Q: What does DFT (PBEsol) give for the N_i^{0} defect in thorium nitride (Th3N4) in R-3m, No. 166 (supercell of 28 atoms) (remark: doubtful: the moment doesn't fit the electron count, so bands are partly filled on this k-mesh)?
A: The total magnetic moment per cell is 0.555 μ_B and the max. atomic spin moment ms is 0.078 μ_B.

Task: estimate the DFT (PBEsol) result for a film with its surfaces parallel to the (110) planes of Mg-Cu compound MgCu5 (slab thickness ca. 10 Å, Miller indices {311} referred to the underlying cubic lattice).
Answer: cell parameter a 4.488 Å, b 5.164 Å, average nearest-neighbour interatomic distance 2.457 Å and out-of-plane distance between the outermost atoms 8.564 Å

Q: What does B3PW91 give for a neutral Li vacancy in RbLi2F3 in I4/mmm (30-atom cell)?
A: The calculated highest occupied to lowest unoccupied eigenvalue gap is 0.000 eV, the total magnetic moment per cell is 1 μ_B and the max. atomic spin moment ms is 0.140 μ_B.

Q: What does vdW-DF-C09 give for the Cu_Au defect in Pd-Au compound PdAu in C2/m, No. 12 (substituted fraction x = 1/18)?
A: The D(E) averaged from about 0.4 eV below to about 0.4 eV above EF is 0.932 states/eV per atom.